Simulation summary

We ran DFT (r2SCAN) on V2Mn2Fe5Al4 [Cmcm] and found that its net magnetic moment μ is 0.52 μB per atom.
When Mn2ZnP2 [P-4m2] is calculated with DFT (r2SCAN), the formation enthalpy is -0.45 eV per atom.